{"compound": "Sr₂ZnPbTe₄", "space_group": "P2/m", "method": "DFT (PBEsol)", "CBM effective mass [m_0]": 0.26}
{"compound": "Sr₃Lu₄O₉", "space_group": "R3", "method": "TASK", "CBM effective mass [m_0]": 0.46}
{"compound": "SrPbF₆", "space_group": "Fm3̄m", "method": "DFT-LDA", "CBM effective mass [m_0]": 0.87}
{"compound": "In₃GaSe₄I₄", "space_group": "P1", "method": "rVV10", "CBM effective mass [m_0]": 0.14}
{"compound": "Mg₂AsSbO₆", "space_group": "R3̄", "method": "hybrid DFT (HSE06)", "CBM effective mass [m_0]": 0.42}
{"compound": "KZrPO5", "space_group": "C2/c", "method": "DFT (r2SCAN)", "CBM effective mass [m_0]": 1.46}
{"compound": "Si₂SSe₃", "space_group": "C2", "method": "DFT (r2SCAN)", "CBM effective mass [m_0]": 0.50}
{"compound": "CsNaS", "space_group": "P-6m2", "method": "vdW-DF-cx", "CBM effective mass [m_0]": 0.29}
{"compound": "BaZrSi₂O₇", "space_group": "C2", "method": "DFT (r2SCAN)", "CBM effective mass [m_0]": 2.49}
{"compound": "K2TiCl2I4", "space_group": "C2/m", "method": "DFT (r2SCAN)", "remark": "doubtful", "CBM effective mass [m_0]": 1.59}
{"compound": "Cs2NiF5", "space_group": "P4/mmm", "method": "HISS", "remark": "doubtful", "CBM effective mass [m_0]": 7.71}
{"compound": "In3Ga3SSe5", "space_group": "Cm", "method": "MS0", "CBM effective mass [m_0]": 0.16}
{"compound": "BaMg₂S₃", "space_group": "P3̄m1", "method": "optB88-vdW", "CBM effective mass [m_0]": 0.50}
{"compound": "Ca3BSbO3", "space_group": "P63/mmc", "method": "DFT (r2SCAN)", "CBM effective mass [m_0]": 0.71}
{"compound": "LiTaOsSn", "space_group": "F4̄3m", "method": "MS0", "CBM effective mass [m_0]": 0.40}
{"compound": "Li₄HgSb₂", "space_group": "R3̄m", "method": "DFT (PBEsol)", "CBM effective mass [m_0]": 0.35}